First-principles data

Calculations on the (010) surface of MgZnO2 in Cmmm (7.7 Å film) with GGA-PBE (remark: doubtful: it includes the strain energy of another functional's geometry) yield a surface energy per unit area of 3.09 J m⁻².